* Ti₂CuAg₃ (P6̄m2, #187), -1.5% biaxial strain in the (11-20) plane: EAM (force field) (remark: without LO-TO splitting) highest optical phonon frequency at Γ 318 cm-1
* Ag₂CdGeS₄ (I4̄2m, #121), +1% uniaxial strain along [100]: DFT-PBEsol (remark: without LO-TO splitting) highest optical phonon frequency at Γ 363 cm-1
* Cs₂GeCl₅I (I4mm, #107), +0.75% biaxial strain in the (110) plane: DFT-PBEsol (remark: without LO-TO splitting) highest optical phonon frequency at Γ 297 cm-1
* 211 MAX phase V₂AlC, -3% uniaxial strain along [11-20], other dimensions held: DFT (r2SCAN) (remark: without LO-TO splitting) highest optical phonon frequency at Γ 736 cm-1
* TiAgSn (F4̄3m, #216): PET-OMat-S (machine-learned potential) (remark: not the ground state; without LO-TO splitting) highest optical phonon frequency at Γ 192 cm-1
* Ta₅Ru (Cmmm, #65): DFT-PBEsol (remark: without LO-TO splitting) highest optical phonon frequency at Γ 201 cm-1
* MgWO₄ (P2₁/c, #14): DFT (r2SCAN) (remark: without LO-TO splitting) highest optical phonon frequency at Γ 1047 cm-1; vs experimental value: MgWO4 (wolframite, P2/c): highest zone-centre phonon = 916.8 cm⁻¹ (highest Raman-active mode (Ag); infrared modes not listed, Raman spectroscopy)
* W₂SnS₃Se₃ (Cm, #8), -1.6% biaxial strain in the (001) plane: r²SCAN+D3(BJ) (remark: without LO-TO splitting) highest optical phonon frequency at Γ 384 cm-1
* CsPd2H (Fd-3m): DFT-PBEsol (remark: without LO-TO splitting) highest optical phonon frequency at Γ 1153 cm-1
* Lu₂ZnTiO₆ (R3̄, #148), on the lattice of La2ZnTiO6: DFT (r2SCAN) (remark: without LO-TO splitting) highest optical phonon frequency at Γ 664 cm-1
* Mn2B (I4/mcm), +2% biaxial strain in the (100) plane: MACE-MPA-0 (machine-learned potential) (remark: without LO-TO splitting) highest optical phonon frequency at Γ 458 cm-1
* MoV₂B₆ (P6/mmm, #191): PET-OMAD-S (machine-learned potential) (remark: without LO-TO splitting) highest optical phonon frequency at Γ 979 cm-1
* ScAgCuGa (F4̄3m, #216): SevenNet-l3i5 (machine-learned potential) (remark: without LO-TO splitting) highest optical phonon frequency at Γ 206 cm-1
* Hf₃SnSe₅Te₃ (P3m1, #156): r²SCAN+rVV10 (remark: without LO-TO splitting) highest optical phonon frequency at Γ 227 cm-1
* Na₂MoO₂S₂ (C2/c, #15): DFT-PBEsol (remark: doubtful: it relaxed to a cell whose proportions differ from the given one's by over 8%; without LO-TO splitting) highest optical phonon frequency at Γ 880 cm-1
* Sc₂Ru₂Al (Immm, #71), -0.8% biaxial strain in the (001) plane: PET-OMat-S (machine-learned potential) (remark: without LO-TO splitting) highest optical phonon frequency at Γ 384 cm-1